Simulation summary

compound & space group & case & method & remark & result \\
\hline
F transfer from adsorbed CH3F to the Mo/Si-terminated tetragonal MoSi2(110) surface to give CH3* and F* & - & - & rev-vdW-DF2 & this method missed its lab check & activation energy from the adsorbed reactant 0.89 eV; transition-state energy referenced to the vapour-phase reactant 0.47 eV \\
monoclinic Ga2O3 & - & S substituting for O complexed with an O vacancy (S_O–V_O), O sites with 3 Ga ligands, mean bond length 1.91 Å, and 3 Ga ligands, mean bond length 1.91 Å, net spin moment 0 μB when the charge is +2 and 1 μB when it is +1, metastable geometry at charge +2 & DD-r2SCAN & one charge is never the lowest (negative U); one vibration describes it poorly; the host also self-traps holes; such values missed their lab check & free-to-bound emission linewidth at 0 K (hole capture in charge state +1) 0.48 eV \\
cubic rocksalt (B1) ZnO doped with titanium on 4.17% of the cation sites, charge-balanced by vacancies on 4.17% of the cation sites & - & zero external stress, random alloy modelled by one Zn44Ti2O48 SQS & DFT-r2SCAN & not checked against measurements & a 4.260 Å \\
amorphous indium zinc oxide with an atomic In:Zn ratio of 1:1 & - & O atom (bonded to 3 In and 1 Zn; to 3 In without the defect; 3.61 Å from the defect) at interstitial H (charge -1; as a hydroxyl; nearest metals Zn at 2.6 Å, Zn at 2.6 Å, In at 2.7 Å, In at 2.7 Å and Zn at 3.0 Å) & DFT-r2SCAN & not checked against measurements; a learned potential made the glass; it may ionize in a larger cell; metals trap two of the electrons, and in HSE06 such forms are almost never as stable as charge +1; includes a lasting rearrangement of the glass; without the cell's charged background, about 0.2 eV higher per unit of positive charge; with the core hole its sign may differ & O 1s binding energy shift in the initial-state approximation, relative to the O mean in the pristine film -0.02 eV; O 1s binding energy shift without final-state effects, relative to the same atom in the absence of the defect 0.11 eV \\
diamond-cubic Ge & Fd-3m & substitutional Sn dopant complexed with H in an interstitial position (Sn_Ge–H_i), at the measured lattice, charge 0, spin 1/2, about C3v symmetry, nucleus: Ge with 4 Ge at 2.45 to 2.46 Å, 9.14 Å from the atom with the most spin, mean of 3 alike & PBEsol on HSE06 geometries & this charge is never the stable one; not a gapped ground state in this method; sensitive to the k-mesh & local spin population from Voronoi analysis 0.006 electrons \\
α-GaN & - & Ge substituting for Ga complexed with interstitial N (Ge_Ga–N_i), total magnetic moment 2 μB for q = +2 and 1 μB for q = +1 & DFT-r2SCAN & the pair isn't bound at some charges; such energies were too low in their lab check & Eem for electron capture at q = +2 (vertical, if radiative) 0.92 eV; vertical excitation energy from the VBM to the defect level, initial charge state +2 1.44 eV \\
amorphous indium gallium oxide with an atomic In:Ga ratio of 1:5 & - & Ga atom (bonded to 5 O; 3.98 Å from the defect) at interstitial H (charge -1; as H on metal; nearest metals Ga at 1.5 Å, Ga at 2.7 Å, Ga at 2.9 Å, In at 3.2 Å and Ga at 3.3 Å) & LAK on r2SCAN geometries & such values missed their lab check; a learned potential made the glass; usually not the lowest form at this charge; includes a lasting rearrangement of the glass & ⁷¹Ga quadrupole coupling constant (C_Q) -27.5 MHz \\
HfO2/SiO2 dielectric stack on the (001) surface of Si0.75Ge0.25 constrained in plane to the Si lattice constant & - & O atom (bonded to 2 Si at 1.62 to 1.64 Å with an angle of 131°; 4.7 Å from the defect's centre; 0.9 Å into the amorphous SiO2 from the Si0.75Ge0.25/SiO2 interface at the channel's upper face) at a Si vacancy with added 4 H (charge 0; 3.0 Å into the Si0.75Ge0.25 from the Si0.75Ge0.25/SiO2 interface at the channel's upper face) in a stack & r2SCAN ΔSCF on HSE06 geometries & atoms' shifts narrowly missed their lab check; one small model of the interface; the alloy is an ordered stand-in & O 1s core-electron binding energy (CEBE) minus its mean inside the amorphous SiO2 on the channel's top face without the defect -0.60 eV \\
8-formula-unit SrTiO3 perovskite supercell with 2 Ba substituted for Sr and 2 Zr for Ti & - & monoclinic Cc, single special quasirandom structure at zero stress, pseudocubic axes a ≤ b ≤ c & DFT (LDA) & the same calculation in r2SCAN+rVV10 missed its lab check; the cell is polar, so this may be a frozen ferroelectric's response; omits the quantum motion that keeps real SrTiO3 non-polar & a-axis soft-mode frequency 181 cm⁻¹; wavenumber of the soft transverse optical phonon polarised along b 181 cm⁻¹; soft-mode frequency ωs in the c direction 156 cm⁻¹; a-axis soft-mode contribution normalized to the a-axis ionic dielectric constant 0.11; b-axis soft-mode contribution normalized to the b-axis ionic dielectric constant 0.11; soft-mode fraction of the ionic dielectric constant along c 0.14 \\
HNMe2 adsorbed on bare monoclinic WO3(001) & - & intact molecule, surface coverage 0.92 nm^-2 & r2SCAN+rVV10 & - & adsorption energy (negative if bound) -1.66 eV \\
Si(NH2)2(OH)-NHSiH3 + H2O reaction in aqueous solution (Si–N cleavage, silicon nitride cluster model) & - & in neat water with 6 additional explicit waters, associative route & PBE0-D3(BJ)/SMD//B3LYP-D4 & this method missed its lab check; in ωB97M-V/SMD it lies below a neighboring minimum, so is no barrier from that side & ΔG‡(TS1) vs. separated reactants (Si–O formation, 25 °C) 43.9 kJ/mol; relative free energy of the second transition structure (H transfer) at 25 °C, with the sum of the isolated reactants set to zero 35.2 kJ/mol; free energy of the third transition state (2 hydrogen transfers) relative to the isolated reactants at 25 °C 29.0 kJ/mol; free energy of the fifth transition state (hydrogen transfer) with respect to the isolated reactants at 25 °C 11.6 kJ/mol; ΔG(isolated reactants → TS6) at 25 °C with the Si-N bond breaking in TS6 3.5 kJ/mol \\
hexagonal Ru & P6_3/mmc & pair of carbon and nitrogen interstitials, pair at 2.68 Å in a cell of 96 lattice sites, bridged by 2 host atoms, 6 Ru in the first shell of C, 6 in that of N & PBEsol on rescaled r2SCAN geometries & not checked against measurements & binding energy of the complex (positive if association is favoured) -0.358 eV \\